Simulation summary

CsRb(SH)(SeH) (P4) was studied in r²SCAN+rVV10, where its crystallographic density D<sub>x</sub> equals 3.70 g/cm3, its signed distance to the hull of all other phases (positive above) equals 5 meV atom⁻¹ and its E<sub>coh</sub> equals 2.91 eV per atom.
Within DFT-r2SCAN, Hf<sub>3</sub>N (R-3m) is found to have a crystallographic density D<sub>x</sub> of 13.25 g/cm3, a signed distance to the hull of all other phases (positive above) of 79 meV atom⁻¹, an E<sub>coh</sub> of 6.94 eV per atom and an electronic density of states at the Fermi level N(E<sub>F</sub>) of 0.83 per eV per atom.
Within DFT-r2SCAN, NdHoSiO<sub>4</sub>Te (Pbcm) is found to have a crystallographic density D<sub>x</sub> of 7.23 g/cm3 and a signed distance to the hull of all other phases (positive above) of 31 meV atom⁻¹.
Within DFT-r2SCAN, Rb3VO4 (Pnma) is found to have a crystallographic density D<sub>x</sub> of 3.77 g/cm3, a signed distance to the hull of all other phases (positive above) of -153 meV atom⁻¹ and an E<sub>coh</sub> of 4.63 eV per atom.